[r2SCAN] Cu3 O4 Zn1 [P1̄]: largest atomic moment = 0.60 μB, magnetisation = 0.00 T, lead of parallel spins over the best other order = -51 meV per magnetic atom
[HSE06+D3] O3 Ru1 [P2₁]: largest atomic moment = 0.66 μB, magnetisation = 0.00 T, lead of parallel spins over the best other order = -62 meV per magnetic atom
[PBEsol] Ge1 Ti1 Y1 [Pnma]: largest atomic moment = 0.63 μB, magnetisation = 0.20 T, size of the spin polarisation at Fermi level = 7 %, lead of parallel spins over the best other order = 5 meV per magnetic atom
[PBEsol] Al1 B4 Fe2 Mn2 [Immm]: largest atomic moment = 1.47 μB, magnetisation = 0.80 T, size of the spin polarisation at Fermi level = 2 %, lead of parallel spins over the best other order = 15 meV per magnetic atom
[r²SCAN+rVV10] Mn1 Nb2 S6 Ta1 [P2₁] (remark: the magnetic order is undecided): largest atomic moment = 4.14 μB, magnetisation = 0.00 T, size of the spin polarisation at Fermi level = 0.00 %
[r²SCAN+rVV10] Co1 Mn1 Se3 [Pmn2₁] (remark: the magnetic order is undecided): largest atomic moment = 4.24 μB, magnetisation = 0.11 T, size of the spin polarisation at Fermi level = 88 %, lead of parallel spins over the best other order = -96 meV per magnetic atom
[HSE06] O3 Tc1 [Pm3̄m]: largest atomic moment = 0.10 μB, magnetisation = 0.05 T
[r2SCAN] B20 CoGe [P213] (remark: the magnetic order is undecided): largest atomic moment = 0.50 μB, magnetisation = 0.00 T, size of the spin polarisation at Fermi level = 0.00 %, lead of parallel spins over the best other order = -2.5 meV per magnetic atom
[r2SCAN] Ba3 Gd4 O9 [R32] (remark: the magnetic order is undecided): largest atomic moment = 6.83 μB, magnetisation = 0.00 T, lead of parallel spins over the best other order = -2 meV per magnetic atom
[r²SCAN+rVV10] Y2CoSe2F4 [P3m1]: largest atomic moment = 2.27 μB, magnetisation = 0.00 T, size of the spin polarisation at Fermi level = 0.00 %, lead of parallel spins over the best other order = -144 meV per magnetic atom
[r2SCAN] BaY2Mg2C3 [Pm] (remark: the magnetic order is undecided): largest atomic moment = 0.09 μB, magnetisation = 0.01 T, size of the spin polarisation at Fermi level = 2 %
[r2SCAN] La1 N3 Yb2 [P6₃/mmc] (remark: the magnetic order is undecided): largest atomic moment = 0.75 μB, magnetisation = 0.00 T, size of the spin polarisation at Fermi level = 0.00 %, lead of parallel spins over the best other order = -4 meV per magnetic atom
[r2SCAN] ordered Hf₀.₂₅Ti₀.₇₅ [R3̄m]: largest atomic moment = 1.11 μB, magnetisation = 0.00 T, size of the spin polarisation at Fermi level = 0.00 %, lead of parallel spins over the best other order = -20 meV per magnetic atom
[r2SCAN] Sn1 Y3 [P6₃/mmc]: largest atomic moment = 0.48 μB, magnetisation = 0.24 T, size of the spin polarisation at Fermi level = 32 %, lead of parallel spins over the best other order = 22 meV per magnetic atom
[r2SCAN] GdCo [I41/amd]: largest atomic moment = 7.35 μB, magnetisation = 1.81 T, size of the spin polarisation at Fermi level = 47 %, lead of parallel spins over the best other order = -134 meV per magnetic atom
[r2SCAN] Co1 Pd5 Te1 [P4/mmm]: largest atomic moment = 2.46 μB, magnetisation = 0.00 T, size of the spin polarisation at Fermi level = 0.00 %, lead of parallel spins over the best other order = -12 meV per magnetic atom
[r²SCAN+rVV10] Cu1 F6 Pd2 [P2₁/c]: largest atomic moment = 1.32 μB, magnetisation = 0.00 T, lead of parallel spins over the best other order = -64 meV per magnetic atom
[r²SCAN+rVV10] BaFe₂O₃(OH)₂·9H₂O [P1̄]: largest atomic moment = 3.52 μB, magnetisation = 0.00 T, lead of parallel spins over the best other order = -344 meV per magnetic atom
[r²SCAN+rVV10] Ag1 Cu1 F6 S1 [P1]: largest atomic moment = 0.75 μB, lead of parallel spins over the best other order = -29 meV per magnetic atom
[r2SCAN] Cu1 F2 Hf1 [P2] (remark: the magnetic order is undecided): largest atomic moment = 0.14 μB, magnetisation = 0.02 T, size of the spin polarisation at Fermi level = 3 %
[r2SCAN] Cu3 O4 Ru1 [P1̄]: largest atomic moment = 0.54 μB
[r²SCAN+U] Cu2 Mo1 O5 [C2/m]: largest atomic moment = 0.61 μB, magnetisation = 0.00 T, lead of parallel spins over the best other order = -28 meV per magnetic atom
[r2SCAN] AgIr2O5 [Pmma] (remark: the magnetic order is undecided): largest atomic moment = 0.10 μB, magnetisation = 0.03 T, size of the spin polarisation at Fermi level = 20 %, lead of parallel spins over the best other order = 3.6 meV per magnetic atom
[r2SCAN] LaV3SiBi [Amm2]: largest atomic moment = 1.69 μB, magnetisation = 0.07 T, size of the spin polarisation at Fermi level = 22 %
[r2SCAN] BaTa3Zn5 [P6/mmm] (remark: the magnetic order is undecided): largest atomic moment = 0.20 μB, magnetisation = 0.02 T, size of the spin polarisation at Fermi level = 5 %, lead of parallel spins over the best other order = 0.0 meV per magnetic atom
[r²SCAN+rVV10] As4 Fe1 O1 Y4 [P4̄m2]: largest atomic moment = 2.87 μB, magnetisation = 0.00 T, size of the spin polarisation at Fermi level = 0.00 %, lead of parallel spins over the best other order = -264 meV per magnetic atom
[r²SCAN+rVV10] Ir1 O6 Ru1 Te1 [P312]: largest atomic moment = 0.59 μB, magnetisation = 0.12 T, size of the spin polarisation at Fermi level = 92 %, lead of parallel spins over the best other order = 8 meV per magnetic atom
[r2SCAN] Gd1 O4 Zr1 [P1̄] (remark: the magnetic order is undecided): largest atomic moment = 6.85 μB, lead of parallel spins over the best other order = -5 meV per magnetic atom
[r²SCAN+U] Co1 In1 La1 O5 [P2₁/c]: largest atomic moment = 2.94 μB, magnetisation = 0.00 T, lead of parallel spins over the best other order = -29 meV per magnetic atom
[r²SCAN+U] Fe1 Fr2 Ni1 O4 [P2₁/m]: largest atomic moment = 3.63 μB, magnetisation = 0.00 T, lead of parallel spins over the best other order = -398 meV per magnetic atom
[r2SCAN] Cu2 Ge1 O5 [R3̄m]: largest atomic moment = 0.87 μB, magnetisation = 0.00 T, lead of parallel spins over the best other order = -158 meV per magnetic atom
[r2SCAN] Ca3 Ir1 O6 [P2₁/c]: largest atomic moment = 1.17 μB, magnetisation = 0.00 T, lead of parallel spins over the best other order = -35 meV per magnetic atom